At the GGA-PBE level, ordered Hf0.75Zr0.25O2 [P-1] shows an enthalpy of formation of -3.4 eV atom⁻¹.

At the SCAN level, GST-124 [I-4m2] (remark: doubtful: it includes the strain energy of another functional's geometry) shows an enthalpy of formation of 0.0 eV atom⁻¹. Experimentally, GeSb2Te4 (layered tetradymite-like, R-3m) has a formation enthalpy of -79.14 kJ/mol (298 K, silver-saturated, extrapolated from 455-505 K, EMF of galvanic cells).